Computed values

- triclinic CsAlC2S2O4 [P-1, triclinic]: HSE06 mean nearest-neighbor distance d_NN(S) 1.758 Å
- monoclinic ordered Bi2Te0.75S2.25 [Pm, monoclinic]: r2SCAN+D3(BJ) mean nearest-neighbor distance d_NN(S) 2.641 Å, mean nearest-neighbor distance d_NN(Te) 3.006 Å
- Tl4H2SeSBr2 [Pm]: r²SCAN mean nearest-neighbor distance d_NN(S) 1.348 Å, mean nearest-neighbor distance d_NN(Se) 1.472 Å
- monoclinic Sr2H4SeS3 [Cm, monoclinic]: r2SCAN+D3(BJ) mean nearest-neighbor distance d_NN(S) 1.342 Å, mean nearest-neighbor distance d_NN(Se) 1.459 Å
- CdHgC4N4Se2S2 [C2]: r²SCAN mean nearest-neighbor distance d_NN(S) 1.635 Å
- monoclinic LaAlS2 [P2_1/m, monoclinic]: r²SCAN mean nearest-neighbor distance d_NN(S) 2.434 Å
- monoclinic ordered Ca2SiSe3.5S0.5 [Pm, monoclinic]: r²SCAN mean nearest-neighbor distance d_NN(S) 2.142 Å, mean nearest-neighbor distance d_NN(Se) 2.276 Å
- triclinic SrGaB2S3O3 [P1, triclinic]: r²SCAN mean nearest-neighbor distance d_NN(S) 1.878 Å